Computed values

Crystal	Space group	Method	Remark	Result
hexagonal TaZr₅	P6̄2m	HISS	doubtful: the cell is unstable against strain in DFT	bulk modulus 116 GPa
monoclinic BiScSe₃	P2₁/m	r2SCAN meta-GGA	-	calculated band-gap energy 1.16 eV